Simulation summary

The reaction HfCl4 → HfCl3* + Cl* on aminated (001) facet of monoclinic HfO2 with bridge sites occupied by NH2 at 3.8 groups/nm² and OH at 3.8 groups/nm² (10 Pa gas pressure, 1.06 nm² cell) was studied in transition-state theory on rev-vdW-DF2//r²SCAN+rVV10 (remark: this method missed its lab check on sticking probabilities; a lower path may exist; the slab has a lower form; with estimated vibrations), where its log10 of the rate constant of the reaction from the adsorbed state in s⁻¹ (250 °C) equals -2.8. The reaction RuCpEt(CO)2 → Ru(C5H5)Et(CO)* + CO (RuCpEt(CO)2 = dicarbonyl(cyclopentadienyl)(ethyl)ruthenium) at a full inhibitor layer of acetic acid (bound by AcOH + OH* → C2H3O2* + H2O; 3.4 per nm²), less one molecule per cell, on a-SiO2 with a surface OH coverage of 4.1 per nm² (10 Pa gas pressure, 1.45 nm² cell) was studied in transition-state theory on HSE06-D3(BJ)//r²SCAN+rVV10 (remark: not checked against measurements; an unconfirmed saddle; one patch of a glass that a learned potential made; the slab has a lower form; with estimated vibrations), where its log10 of the rate constant of the reaction from the adsorbed state in s⁻¹ (250 °C) equals -8.7.